reaction in which H2O2 in water oxidizes the silicon–germanium bond of the SiGe model cluster SiH3-GeH3, stepwise oxidative pathway, 1 M etchant, 3 added explicit waters by PBE0-D3(BJ)/SMD//B3LYP-D4 (remark: this method missed its lab check; the change with temperature is unreliable; ωB97M-V's barriers for Ge and SiGe are far above those from measured etch rates) -> log10 of the Eyring rate per bond in s⁻¹ (80 °C, 1 mol/L of etchant) -6.5
La,F-codoped polar orthorhombic ZrO2 (Pca2₁) with La on 6.25% of cation sites and F on 3.12% of anion sites, fully relaxed, single Zr30La2O62F2 SQS by r2SCAN+rVV10 (remark: not checked against measurements) -> mean optical permittivity 4.95
Ti(NH3)CpCl3 adsorbed on N/Ti-terminated TiN(100) by optB88-vdW//rev-vdW-DF2 (remark: the same calculation in rev-vdW-DF2 missed its lab check) -> formation energy (against Ti(s), CH4(g), HCl(g), NH3(g) and H2(g)) -2.21 eV
AlN(0001), with NH2 on three in four of the top Al atoms and NH3 on the rest, reaction N-H* + MoO2Br2 → N-MoO2Br* + HBr, 1.00 nm² cell by optB88-vdW//r2SCAN+rVV10 (remark: not checked against measurements; the adsorbed by-product has given its proton to another atom; the polar slab has an unscreened field) -> reaction energy (from the separated reactants to the adsorbed products) -0.39 eV, desorption energy of the gaseous product 0.64 eV
combined attack by HF(aq) and H3O⁺(aq) on the SiON model cluster SiF3-OSi(NH2)3 with rupture of the Si–O bond, with 3 extra water molecules treated explicitly, 1 mol L⁻¹ preassembled etchant, via an associative pathway by ωB97M-V/SMD//B3LYP-D4 (remark: this method missed its lab check; in ωB97M-V/SMD it lies below a neighboring minimum, so is no barrier from that side) -> Gibbs energy of the third transition state relative to the separated reactants (H transfer, 25 °C) -50.9 kJ/mol
elementary step SiHF* + * → SiF* + H* on NiSi2(111) with Si termination by rev-vdW-DF2 -> Si-H distance in the transition state (breaking bond) 1.94 Å, magnitude of the transition state's imaginary frequency (rigid slab) 692 cm-1, net Bader charge on the adsorbate in the transition state -0.22 e, zero-point correction to the forward barrier -0.10 eV
beryllium-doped wurtzite ZnO (16.7% of cation sites), fully relaxed, single Zn40Be8O48 SQS by DFT-LDA (remark: not checked against measurements) -> electromechanical coupling kt² 6.2 %
hexagonal SiC (silicon carbide) (#186), one Sn atom replacing one Si atom at the (5,3)-type triple Shockley SF on (0001), 4H stacking, Zhdanov indices ordered towards the Si face, total charge 0 e by r2SCAN (VASP) (remark: not checked against measurements) -> segregation energy (on the site nearest the fault plane, negative if bound, from the bulk's hexagonal site) 0.045 eV, segregation energy (on the lowest site near the fault, negative if bound, from the bulk's hexagonal site) -0.002 eV
bare Ru(0001), reaction MoO2Cl2 → MoO2Cl* + Cl* at a full inhibitor layer of trimethoxy(propyl)silane (bound by Si(nPr)(OMe)3 → SiC6H15O3* + ½ H2; 1.9 per nm²), 1.57 nm² cell by rev-vdW-DF2//r2SCAN+rVV10 (remark: not checked against measurements; the inhibitors move aside, over an unknown barrier; the top may be a constrained point on the way into the layer) -> transition-state energy (relative to the separated reactants) -0.13 eV
reaction NbF5(g) + 9/2 SiH3N(CH3)2(g) → NbSi2(s) + 9/2 CH3NCH2(g) + 5/2 SiF2(g) + 9 H2(g) by CCSD(T) with measured sublimation enthalpies and rev-vdW-DF2's formation energy of the solid -> reaction enthalpy at 298 K 4.89 eV
monoclinic zirconia (#14), copper-on-zirconium substitution (Cu_Zr), charge -2, spin 1/2, about C1 symmetry, nucleus: Zr with 7 O at 1.99 to 2.29 Å, 3.75 Å from the atom with the most spin by r2SCAN on HSE06 geometries (remark: hardly checked against measurements for such a metal; the isotropic part lacks core polarization; in a test radical the isotropic part was over 25% off the all-electron value) -> axial ⁹¹Zr hyperfine coupling b (A∥ = a + 2b) -1.01 MHz
perovskite SrTiO3 with 7 Ba for Sr in 8 formula units, one quasi-random cell, stress-free, space group R3m, pseudocubic axes a ≤ b ≤ c, single domain at 0 K and fixed strain by r2SCAN+rVV10 with PBEsol's Born charges and ε∞ (remark: this method missed its lab check; the cell is polar, so this may be a frozen ferroelectric's response; omits the quantum motion that keeps real SrTiO3 non-polar) -> lowest principal static permittivity 33.9, middle principal static permittivity 69.5, highest principal static permittivity 69.5